CoCuSn2 [P-3m1], (11-20) surface, 8.0 Å film by DFT (r2SCAN) → work function Φ 4.49 eV
BN, thin film exposing the (110) face, film thickness ~9 Å by MS2 → ionization potential 6.83 eV
ZrSnTe4 [P2/m] by DFT (r2SCAN) → D(E) averaged from about 0.4 eV below to about 0.4 eV above EF 0.458 states/eV per atom
Hf3SSe5 [Cm, no. 8], 2D form, number of layers: 3 by PET-OMAD-S+D3(BJ) (machine-learned potential) → cleavage energy 0.75 J/m²
zinc-blende ZnSe [F-43m, no. 216], neutral Zn vacancy, 32-atom simulation cell, Se-rich chemical potentials by PET-OMat-S (machine-learned potential) → defect formation enthalpy ΔHf 1.77 eV
Mg2Cd2SeTe3 [C2, no. 5], Bi dopant on a Cd site, 1 out of 8 by DFT (PBE) → net spin magnetization integrated over the cell 1 μ_B, maximum spin magnetic moment on a single atom 0.564 μ_B
RhAl5 [Amm2, no. 38], neutral Rh vacancy, 36-atom simulation cell by DFT (PBE) → D(E) averaged from about 0.4 eV below to about 0.4 eV above EF 0.409 states/eV per atom
Si2P2O [Cmc21], neutral P vacancy, 30-atom cell, from the pure elements by DFT (PBE) → defect formation enthalpy ΔHf 2.83 eV